First-principles data

r2SCAN run on Y2Cu4AgGa3 (P-4m2) finished: plasma frequency ω_p = 5.19 eV, Fermi-surface rms average of v_F = 5.76 ×10⁵ m/s, ρ_0 × λ = 11.0 ×10⁻¹⁶ Ω m², minimum unscreened plasma frequency = 3.67 eV, highest plasma frequency ω_p in any direction = 5.81 eV, ρλ product along the best axis = 8.73 ×10⁻¹⁶ Ω m²
r2SCAN run on HfZrFe (C2/m) finished: plasma frequency ω_p = 2.14 eV, Fermi-surface rms average of v_F = 2.10 ×10⁵ m/s, ρ_0 × λ = 24.4 ×10⁻¹⁶ Ω m², minimum unscreened plasma frequency = 1.62 eV, highest plasma frequency ω_p in any direction = 2.63 eV, ρλ product along the best axis = 16.9 ×10⁻¹⁶ Ω m²
r2SCAN run on cubic Laves phase PuNi2 (Fd-3m) finished: plasma frequency ω_p = 1.48 eV, Fermi-surface rms average of v_F = 1.75 ×10⁵ m/s, ρ_0 × λ = 44.2 ×10⁻¹⁶ Ω m²
r2SCAN run on Y3Mg3RhPt2 (P-62m) finished: plasma frequency ω_p = 3.06 eV, Fermi-surface rms average of v_F = 3.50 ×10⁵ m/s, ρ_0 × λ = 19.8 ×10⁻¹⁶ Ω m², minimum unscreened plasma frequency = 2.60 eV, highest plasma frequency ω_p in any direction = 3.81 eV, ρλ product along the best axis = 11.4 ×10⁻¹⁶ Ω m²
r2SCAN run on ScCoPtGa (F-43m) finished: plasma frequency ω_p = 4.18 eV, Fermi-surface rms average of v_F = 6.25 ×10⁵ m/s, ρ_0 × λ = 17.9 ×10⁻¹⁶ Ω m²
r2SCAN run on Co2Pd6Cu (Fmmm) finished: plasma frequency ω_p = 5.92 eV, Fermi-surface rms average of v_F = 6.21 ×10⁵ m/s, ρ_0 × λ = 10.1 ×10⁻¹⁶ Ω m², minimum unscreened plasma frequency = 5.29 eV, highest plasma frequency ω_p in any direction = 6.26 eV, ρλ product along the best axis = 9.01 ×10⁻¹⁶ Ω m²
r2SCAN run on LaYSi3 (Cmcm) finished: plasma frequency ω_p = 3.19 eV, Fermi-surface rms average of v_F = 4.70 ×10⁵ m/s, ρ_0 × λ = 24.6 ×10⁻¹⁶ Ω m², minimum unscreened plasma frequency = 2.53 eV, highest plasma frequency ω_p in any direction = 4.16 eV, ρλ product along the best axis = 15.3 ×10⁻¹⁶ Ω m²
r2SCAN run on Ti3NiPd3As4 (Pm) finished: plasma frequency ω_p = 1.08 eV, Fermi-surface rms average of v_F = 2.12 ×10⁵ m/s, ρ_0 × λ = 93.9 ×10⁻¹⁶ Ω m², minimum unscreened plasma frequency = 0.89 eV, highest plasma frequency ω_p in any direction = 1.24 eV, ρλ product along the best axis = 77.0 ×10⁻¹⁶ Ω m²
r2SCAN run on CoGa3 (P42/mnm) finished: plasma frequency ω_p = 2.53 eV, Fermi-surface rms average of v_F = 4.38 ×10⁵ m/s, ρ_0 × λ = 34.4 ×10⁻¹⁶ Ω m², minimum unscreened plasma frequency = 2.50 eV, highest plasma frequency ω_p in any direction = 2.60 eV, ρλ product along the best axis = 31.2 ×10⁻¹⁶ Ω m²
r2SCAN run on Cu8Sn (I4/mmm) finished: plasma frequency ω_p = 7.46 eV, Fermi-surface rms average of v_F = 9.67 ×10⁵ m/s, ρ_0 × λ = 8.97 ×10⁻¹⁶ Ω m², minimum unscreened plasma frequency = 7.40 eV, highest plasma frequency ω_p in any direction = 7.57 eV, ρλ product along the best axis = 8.41 ×10⁻¹⁶ Ω m²
r2SCAN run on Ti4N (Cmmm) finished: plasma frequency ω_p = 2.72 eV, Fermi-surface rms average of v_F = 2.87 ×10⁵ m/s, ρ_0 × λ = 19.8 ×10⁻¹⁶ Ω m², minimum unscreened plasma frequency = 2.21 eV, highest plasma frequency ω_p in any direction = 3.45 eV, ρλ product along the best axis = 12.4 ×10⁻¹⁶ Ω m²
r2SCAN run on orthorhombic MnCoGe finished: plasma frequency ω_p = 2.83 eV, Fermi-surface rms average of v_F = 5.04 ×10⁵ m/s, ρ_0 × λ = 34.7 ×10⁻¹⁶ Ω m², minimum unscreened plasma frequency = 2.63 eV, highest plasma frequency ω_p in any direction = 2.93 eV, ρλ product along the best axis = 31.4 ×10⁻¹⁶ Ω m²
r2SCAN run on Zr2FeZn (P4/mmm) finished: plasma frequency ω_p = 3.89 eV, Fermi-surface rms average of v_F = 4.10 ×10⁵ m/s, ρ_0 × λ = 14.5 ×10⁻¹⁶ Ω m², minimum unscreened plasma frequency = 3.52 eV, highest plasma frequency ω_p in any direction = 4.55 eV, ρλ product along the best axis = 10.5 ×10⁻¹⁶ Ω m²
r2SCAN run on BaCuIn6 (P4/mmm) finished: plasma frequency ω_p = 4.47 eV, Fermi-surface rms average of v_F = 8.73 ×10⁵ m/s, ρ_0 × λ = 22.9 ×10⁻¹⁶ Ω m², minimum unscreened plasma frequency = 3.54 eV, highest plasma frequency ω_p in any direction = 4.87 eV, ρλ product along the best axis = 20.0 ×10⁻¹⁶ Ω m²
r2SCAN run on TiPt6In (P4/mmm) finished: plasma frequency ω_p = 3.38 eV, Fermi-surface rms average of v_F = 3.60 ×10⁵ m/s, ρ_0 × λ = 17.3 ×10⁻¹⁶ Ω m², minimum unscreened plasma frequency = 3.32 eV, highest plasma frequency ω_p in any direction = 3.40 eV, ρλ product along the best axis = 17.0 ×10⁻¹⁶ Ω m²
r2SCAN run on HfGe (Cmcm) finished: plasma frequency ω_p = 3.77 eV, Fermi-surface rms average of v_F = 5.78 ×10⁵ m/s, ρ_0 × λ = 21.3 ×10⁻¹⁶ Ω m², minimum unscreened plasma frequency = 3.39 eV, highest plasma frequency ω_p in any direction = 4.07 eV, ρλ product along the best axis = 19.1 ×10⁻¹⁶ Ω m²